gaseous NbF5(CO), name: carbonylpentafluoroniobium
functional: ωB97X-D3(BJ)
maximum F-Nb-F angle: 157 deg